DFT results

[PBEsol] CrRu3(001) slab (Pmmn, No. 59), 9.2-Å-thick slab: surface energy = 2.96 J/m2
[PET-OMat-S (machine-learned potential)] Ta5Mo (P-3m1), (10-10) surface, 8.0 Å film: surface energy = 2.65 J/m2
[optB86b-vdW] CdSnCl6 (R-3), (11-20) surface, 9.4 Å film (remark: doubtful: it includes the strain energy of another functional's geometry): surface energy = 0.37 J/m2
[PBEsol] Sc5GaTe4(110) slab (I4/m, No. 87), 12.9-Å-thick slab: surface energy = 0.61 J/m2
[PBEsol] HfPtSi2(010) slab (Pmn2_1, No. 31), 11.4-Å-thick slab: surface energy = 1.99 J/m2
[vdW-DF2] MgBeSn2As4(100) slab (I-4, No. 82), 14.4-Å-thick slab (remark: doubtful: it includes the strain energy of another functional's geometry): surface energy = 0.69 J/m2
[HSE06] Ca3Ga4Si2(110) slab (C2/m, No. 12), 7.8-Å-thick slab (remark: doubtful: it includes the strain energy of another functional's geometry): surface energy = 1.08 J/m2
[rMS-RPBEl] Al5P2Sb3 (R3m), (11-20) surface, 4.2 Å film (remark: doubtful: it includes the strain energy of another functional's geometry): surface energy = 0.43 J/m2
[LDA] NiAuSn6(110) slab (C2/m, No. 12), 9.9-Å-thick slab (remark: doubtful: it includes the strain energy of another functional's geometry): surface energy = 0.71 J/m2
[HSE06] Mg2Ta2O7(010) slab (P-1, No. 2), 15.4-Å-thick slab: surface energy = 0.91 J/m2
[r2SCAN] KAuCl2(100) slab (C2/m, No. 12), 12.2-Å-thick slab: surface energy = 0.08 J/m2
[PBEsol] Ru3Co (P63/mmc), (0001) surface, 4.2 Å film: surface energy = 2.82 J/m2